Simulation summary

Q: What does r²SCAN+U+rVV10 give for CrPaCl6 (#12)?
A: The site moments (Cr) is 3.44 μB and the site moments (Pa) is 0.97 μB.